Computed values

LiScP2O7 (space group C2) by DFT (r2SCAN) → frequency of the strongest IR mode between 770 and 1250 cm⁻¹ 1073 cm^-1, strength of the most intense infrared absorption line from 770 to 1250 cm⁻¹, normalised to the whole-spectrum total 21 %, band strength A of the most intense infrared absorption within 770–1250 cm⁻¹ 2109 km/mol per formula unit, ΣI_IR/V (770–1250 cm⁻¹) 49.84 km/mol per Å³
Li2SiO3 (space group Cmc21) by DFT (r2SCAN) → frequency of the strongest IR mode between 770 and 1250 cm⁻¹ 1036 cm^-1, strength of the most intense infrared absorption line from 770 to 1250 cm⁻¹, normalised to the whole-spectrum total 18 %, band strength A of the most intense infrared absorption within 770–1250 cm⁻¹ 610 km/mol per formula unit, ΣI_IR/V (770–1250 cm⁻¹) 26.91 km/mol per Å³